| formula | space group | theory | result |
|---|---|---|---|
| ZnCa3O4 | Pm-3m | DFT (PBEsol) | electron effective mass m* 0.20 m0 |
| AlGa3P2Sb2 | P3m1 | DFT (PBEsol) | softest optical mode frequency at q = 0 (negative if unstable) 37.19 1/cm |